First-principles data

wurtzite-structure Al₀.₇₅Sc₀.₂₅N with 8.33% of its cation sites occupied by Ga, (0001) film, +1% biaxial strain, one Al₃₂Sc₁₂Ga₄N₄₈ SQS, single-domain / r2SCAN+rVV10 / clamped-ion piezoelectric stress constant e33 -0.48 C/m2 / piezoelectric tensor component e33, internal-displacement contribution 2.91 C/m2 / C33 (clamped-ion) 375 GPa
gaseous Al(OiPr)3, name: triisopropoxoaluminium / B2GP-PLYP-D3(BJ)//ωB97X-D3(BJ) (remark: not checked against measurements) / vertical ionisation energy (VIE) 10.03 eV / IP_ad 9.21 eV / AEA 0.09 eV / vertical detachment energy of the anion 1.45 eV
an N vacancy near the interface of SiO2 on Si3N4, 4.6 Å into the amorphous Si3N4 from interface 1, at a site bonded to 3 Si / HISS (remark: one site in one model; shallow levels aren't counted) / equilibrium trap charge state with E_F at E_v of a-Si₃N₄ 2 e / equilibrium defect charge in the n-type limit, E_F = E_C of amorphous Si₃N₄ -3 e
m-ZrO₂, point defect Al_Zr, charge 0, spin 1/2, about C1 symmetry, nucleus: O with 1 Al at 1.86 Å and 2 Zr at 2.04 to 2.16 Å, 2.68 Å from the atom with the most spin / DD-PBE0 on HSE06 geometries (remark: a lower, rearranged state exists) / ¹⁷O hyperfine coupling (A_xx + A_yy + A_zz)/3 -6.05 MHz / anisotropic part b of the ¹⁷O hyperfine interaction (A∥ = a_iso + 2b) -6.10 MHz / C_Q(¹⁷O) -0.98 MHz / site spin magnetisation (Voronoi-cell integration) 0.034 electrons
reaction [Ce(H₂O)₈]³⁺ + C₆H₄O₂²⁻ ⇌ [Ce(C₆H₄O₂)(H₂O)₇]⁺ + H₂O in aqueous solution, ligand, in any protonation state: catecholate / r2SCAN-D4/SMD//B3LYP-D4 with no outer waters (remark: the same calculation in ωB97M-V/SMD missed its lab check; the method's mean absolute error on like measurements is 8.8 log units; Ce's f orbital was held fixed, which can move it by several kJ/mol) / binding constant expressed as log10 K at 25 °C 25.1
otherwise clean Si(001) 2×1 surface with one As atom in the nearest equivalent outermost-layer site not bonded to the site, reaction H* + H* → H2(g) (recombinative desorption) at the two atoms of one dimer (Si-H and Si-H), slab model with a 2.36 nm² lateral cell / HSE06-D3(BJ)//r2SCAN+rVV10 (remark: r2SCAN+rVV10 missed its lab check on barriers) / energy barrier 2.54 eV / reverse activation barrier measured from the adsorbed final state 0.52 eV
L12 MgAg3 (Pm-3m) / HSE06 hybrid DFT (remark: not checked against measurements) / ρ₀λ product (constant mean free path approximation) 8.66 ×10⁻¹⁶ Ω m²
bare TiN(100), O atom (bonded to H and O, and to Ti of the surface) of intact adsorbed H2O2, coverage 0.86 per nm² / RPBE ΔSCF on r2SCAN+rVV10 geometries (remark: its lab check passed, but had no case like this; at best metastable, as a reacted form is lower) / BE(O 1s) relative to the Fermi edge with single-line experimental calibration 533.40 eV
InGaZnO₄ in the amorphous phase, H atom (neighbours Zn at 1.80 Å (which has 4 O), Zn at 1.88 Å (3 O), In at 2.06 Å (4 O); nearest O at 2.61 and 2.76 Å) at an O vacancy holding one H (charge +1; as H on metal; the missing O was bonded to 1 In and 3 Zn; nearest metals Zn at 1.9 Å, Zn at 2.0 Å, In at 2.0 Å, Zn at 2.8 Å and Zn at 3.3 Å) / r2SCAN meta-GGA (remark: such values missed their lab check, which had only other elements; a learned potential made the glass; includes a lasting rearrangement of the glass) / quadrupolar coupling C_Q(²H) -0.034 MHz / quadrupole asymmetry parameter η 0.33
polar Pca2₁ phase of Hf₀.₅Zr₀.₅O₂ with 12.5 cat.% Sc and compensating vacancies on 3.12% of O sites, fully relaxed, single Hf₁₄Zr₁₄Sc₄O₆₂ SQS / DFT-LDA (remark: not checked against measurements; the polar phase is strongly distorted) / B_H 224 GPa / VRH shear modulus 90 GPa
theta-Al₂O₃, F_O–V_Al, lowest-energy configuration for each charge state / DD-r2SCAN (remark: the supercell may bias an open shell's anisotropy; not checked against measurements) / strain derivative of the formation energy in charge state 0 under tensile biaxial strain in the (001) plane 111 meV/% / slope of defect formation energy vs. axial tensile strain, uniaxial stress in the [100] direction, q = 0 -35 meV/%
Ru(0001), with a quarter layer of O in hcp hollows (2×2), C atom (bonded to 3 H and C) of intact adsorbed BuSH, coverage 0.99 per nm² / RPBE ΔSCF on r2SCAN+rVV10 geometries (remark: its lab check passed, but had no case like this) / BE(C 1s) relative to the Fermi edge with single-line experimental calibration 284.32 eV
Si(100)-(2×1), with one OH and one H on each dimer, and every OH on the same side of the row, C atom (in C5H9N2, which has no bond to the surface; bonded to 3 H and N; C-N 1.45 Å) of reacted 1,3-dimethylimidazol-2-ylidene (turned into C5H9N2 (with H from the slab, with no bond to the surface)), coverage 0.85 per nm² / PBEsol ΔSCF on r2SCAN+rVV10 geometries (remark: other products may be lower) / C 1s core ionization energy (relative to the vacuum level of the surface with no adsorbate, calibrated using one experimental peak) 292.11 eV
gaseous SnMe3(OMe), name: methoxotrimethyltin / ωB97M-V//ωB97X-D3(BJ) (remark: the ion is at best metastable) / Sn 5p character of the excess-electron orbital in the relaxed anion 39 % / Sn 5s character of the excess-electron orbital in the relaxed anion 19 % / C 2p character of the excess-electron orbital in the relaxed anion 14 % / O 2p character of the excess-electron orbital in the relaxed anion 12 % / H 1s character of the excess-electron orbital in the relaxed anion 5 % / C 2s character of the excess-electron orbital in the relaxed anion 4 %
La–Ce co-doped polar o-phase ZrO₂ (Pca2_1) with La on 6.25% and Ce on 3.12% of cation sites, compensated by vacancies on 1.56% of O sites, σ = 0, one Zr₂₉La₂CeO₆₃ SQS supercell, coherent polarization reversal with polar/spacer layer exchange / DFT (PBEsol) (remark: not checked against measurements) / barrier height for polarization switching 30.3 meV per formula unit / total energy change on polarization reversal with the dopant configuration frozen 16.6 meV per formula unit / half the switched polarization along c 44.3 μC/cm²
clean AlN(11-20), reaction Mg (adatom) + Al (top layer) → Mg (top layer) + Al (adatom) (an adatom's exchange into the top layer), 1.07 nm² cell / HSE06-D3(BJ)//r2SCAN+rVV10 (remark: not checked against measurements) / energy barrier 1.69 eV / activation energy of the reverse reaction 1.04 eV